Simulation summary

We ran DFT (LDA) on Sn₄Si₄C₅Ge₃ (P3m1) (at 6 gigapascals) and found that its volume is 15 Å³/atom.